Computed values

r2SCAN+rVV10 gives Cs2H12N6Sn in P-3, #147 a highest phonon frequency of 3514 cm-1, a mean phonon frequency of 1073 cm-1, a Debye temperature of the mean phonon frequency of 2059 K, a widest phonon gap of 1835 cm-1, a zero point energy of 199.6 meV/atom and an isochoric specific heat at 298 K of 0.580 J/(g K).
DFT-r2SCAN predicts that tetragonal tin monophosphide has a resistivity at 300 K (a) of 6.1 μΩ cm and a resistivity at 300 K (c) of 49 μΩ cm.
r2SCAN with spin–orbit coupling gives Se4SnTe in P2/m, #10 (remark: The undoped crystal's own electrons and holes change the coefficient by 10 μV/K or more up to 10²⁰ per cm³ at 300 K, up to 10²⁰ at 600 K and up to 10²¹ at 900 K, and the second set's often at heavier doping and lower temperature too. Those values hang on the overlap, and on giving electrons and holes the same relaxation time. r2SCAN can close a real gap. HSE06 gives these bands a gap of 0.22 eV) a undoped conductivity over relaxation time (best conducting, 300 K) of 3.9 ×10¹⁸ per Ω m s, a undoped conductivity over relaxation time (best conducting, 600 K) of 7.5 ×10¹⁸ per Ω m s, a undoped conductivity over relaxation time (best conducting, 900 K) of 12 ×10¹⁸ per Ω m s, a undoped conductivity over relaxation time (second, 300 K) of 2.5 ×10¹⁸ per Ω m s, a undoped conductivity over relaxation time (second, 600 K) of 6.1 ×10¹⁸ per Ω m s and a undoped conductivity over relaxation time (second, 900 K) of 11 ×10¹⁸ per Ω m s.
DFT-r2SCAN gives HLa2LiO3 in Immm, #71 a rms displacement along one axis at 0 K (Li) of 0.087 Å, a rms displacement along one axis at 0 K (La) of 0.033 Å, a rms displacement along one axis at 0 K (O) of 0.062 Å and a rms displacement along one axis at 0 K (H) of 0.135 Å.